Calculated properties

We ran revTPSS on L21 Co$_{2}$FeGe and found that its average volume per atom is 11.3 Å^3/atom.

When akimotoite (MgSiO$_{3}$) (R$\bar{3}$) is calculated with hybrid DFT (HSE06), the calculated smallest direct gap is 8.25 eV. In experiments on MgSiO3 (enstatite, Pbca), the band gap is 8.8 eV (300 K, normal-incidence specular reflectance).

When the orthorhombic SmCrO$_{3}$(121) surface (Pnma) is calculated with r2SCAN+U (remark: 4f levels left out), the IP is 5.43 eV.

When chalcopyrite BeSnP$_{2}$ is calculated with hybrid DFT (HSE06), the BTE-calculated κ$_{latt}$ in the direction of easiest heat flow at 300 K (DFT-HSE06) is 39.36 W/(m·K).

We ran DFT (r2SCAN) on cubic MoTc (Pm$\bar{3}$m) and found that its rms Fermi velocity is 6.47 10⁵ m/s, its unscreened plasma frequency along a is 8.79 eV, its b-axis plasma frequency is 8.79 eV and its plasma frequency ω$_{p}$ along c is 8.79 eV.

When orthorhombic SrMgCu$_{10}$ (Pmmm) is calculated with DFT (r2SCAN), the principal plasma energy ratio ħω_p,mid/ħω_p,max is 0.78, the flat-surface absorptance averaged over the solar spectrum is 27 %, the T$_{vis}$ (daylight, 200 nm thick film) is 0.00 %, the LSPR quality factor −ε′/ε″ (λ = 555 nm) is 0.87, the reflectance at 555 nm is 65 % and the ΔR between polarizations at 555 nm is 2 points.

When Cr6O11 (P-1) is calculated with HSE06, harmonic, the O-projected mean phonon frequency ⟨ω⟩ from HSE06 is 490 cm-1.

When orthorhombic Tb$_{6}$RhCd$_{5}$ (Immm) is calculated with DFT (r2SCAN), the calculated density is 9.00 g/cc, the energy above the convex hull of competing phases is 7 meV atom⁻¹ and the electronic DOS g(E$_{F}$) is 0.65 per eV per atom.

When BaGaGe (P63/mmc) is calculated with G0W0 from r2SCAN, the hot-electron lifetime at 2 eV (G0W0) is 4.6 fs, the inelastic mean free path of electrons at 2 eV from one-shot GW is 2.7 nm, the inelastic mean free path of electrons at 5 eV from one-shot GW is 0.9 nm, the quasihole lifetime at 2 eV from one-shot GW is 4.1 fs and the hole IMFP at 2 eV (G0W0) is 1.5 nm.

We ran DFT (r2SCAN) on K2CuTaSe4 (Fddd) and found that its calculated density is 4.48 g/cc, its energy above the convex hull of competing phases is -9 meV atom⁻¹ and its cohesion energy is 4.07 eV atom⁻¹.

We ran r2SCAN+U on monoclinic CuTi$_{2}$O$_{5}$ (C2/c) (remark: without scattering by spins) and found that its κ$_{ph}$,a (300 K, r2SCAN+U BTE) is 5.07 W/(m·K), its b-axis κ$_{L}$ at 300 K from the phonon BTE with r2SCAN+U is 4.85 W/(m·K), its κ$_{ph}$ ∥ c (300 K, BTE, r2SCAN with Hubbard U) is 6.71 W/(m·K), its lattice thermal conductivity along the most conductive direction at 300 K (BTE, r2SCAN+U) is 6.72 W/(m·K) and its directionally averaged isotopically pure lattice thermal conductivity κ$_{lat}$ at 300 K from the Boltzmann transport equation with r²SCAN+U is 5.46 W/(m·K).

We ran hybrid DFT (HSE06) on tetragonal HgCd$_{3}$Te$_{4}$ (I$\bar{4}$2m) and found that its highest zone-centre vibrational wavenumber from HSE06, excluding the LO shift is 149 cm-1, its HSE06 I$_{IR}$ of the most intense line is 457 km/mol per formula unit, its volume-normalised total infrared band strength at the HSE06 level is 3.74 km/mol per Å³, its fraction of the total IR intensity in the strongest line (HSE06) is 43 % and its wavenumber of the most intense infrared band calculated with HSE06 is 128 cm-1.